Calculated properties

Calculations on SrAg2 (space group Imma) with phonons alone in r²SCAN, at 300 K yield an electron MFP at room temperature from r²SCAN of 19.2 nm. Calculations on Ti2TcB2 (space group P4/mbm) with phonons alone in r²SCAN, at 300 K yield an electron MFP at room temperature from r²SCAN of 20.2 nm. Calculations on LaCo2NiB2 (space group Cmmm) with phonons alone in r²SCAN, at 300 K yield an electron MFP at room temperature from r²SCAN of 10.4 nm. Calculations on LiMgIn2 (space group P4/mmm) with phonons alone in r²SCAN, at 300 K yield an electron MFP at room temperature from r²SCAN of 15.4 nm. Calculations on TaPt2 (space group Immm) with phonons alone in r²SCAN, at 300 K yield an electron MFP at room temperature from r²SCAN of 8.5 nm. With phonons alone in r²SCAN, at 300 K, we obtain for HfZnAl2 (space group P4/mmm) an electron MFP at room temperature from r²SCAN of 23.5 nm. With phonons alone in r²SCAN, at 300 K, we obtain for PbNbS2 (space group P63/mmc) an electron MFP at room temperature from r²SCAN of 15.3 nm. Calculations on HfAl2 (space group Cmmm) with phonons alone in r²SCAN, at 300 K yield an electron MFP at room temperature from r²SCAN of 14.4 nm. With phonons alone in r²SCAN, at 300 K, we obtain for NbTc (space group Pm-3m) an electron MFP at room temperature from r²SCAN of 36.0 nm. Calculations on Ba2Hg (space group I4/mmm) with phonons alone in r²SCAN, at 300 K yield an electron MFP at room temperature from r²SCAN of 5.4 nm. Calculations on Hf2TlC (space group P63/mmc) with phonons alone in r²SCAN, at 300 K yield an electron MFP at room temperature from r²SCAN of 18.0 nm. With phonons alone in r²SCAN, at 300 K, we obtain for PdTl (space group P6/mmm) an electron MFP at room temperature from r²SCAN of 8.9 nm.